First-principles data

Y₃Fe₇Cu₂ (space group R3̄m, no. 166)
functional: DFT-r2SCAN
average volume of yttrium atoms by Bader partitioning: 15.1 Å^3
average volume of iron atoms by Bader partitioning: 16.1 Å^3
average volume of copper atoms by Bader partitioning: 15.6 Å^3

CoS (space group P6₃/m, no. 176)
functional: DFT-HSE06
computed minimum direct energy gap: 1.55 eV

CsTl2MoCl8 (space group P2/m)
functional: r2SCAN+U+rVV10
average partial charge on cesium by Bader partitioning: 0.86 e
average partial charge on thallium by Bader partitioning: 0.97 e
average partial charge on molybdenum by Bader partitioning: 1.82 e
average partial charge on chlorine by Bader partitioning: -0.58 e

Nb₃VO₈ (space group Cm, no. 8)
functional: DFT-HSE06
computed band gap: 0.00 eV